First-principles data

Within PBEsol on HSE06 geometries, interstitial H (charge +1; 0.5 Å into the amorphous SiO2 from the interface; nearest its centre are H at 0.0 Å, Si at 1.5 Å and O at 2.4 Å) in a stack of SiO2 on Si(001) under 1.5% biaxial compression (remark: atoms' shifts narrowly missed their lab check; one small model of the interface; includes a wider rearrangement of the stack) is found to have an initial-state shift in the 2p binding energy of one silicon atom caused by the defect centered 1.5 Å away of 0.66 eV, an initial-state shift in the 1s binding energy of one oxygen atom caused by the defect centered 2.4 Å away of 0.71 eV, an initial-state shift in the 1s binding energy of one oxygen atom caused by the defect centered 2.5 Å away of 0.58 eV, an initial-state shift in the 1s binding energy of one oxygen atom caused by the defect centered 2.6 Å away of 2.44 eV, an initial-state shift in the 1s binding energy of one oxygen atom caused by the defect centered 2.7 Å away of 0.43 eV and an initial-state shift in the 1s binding energy of one oxygen atom caused by the defect centered 2.9 Å away of 0.43 eV.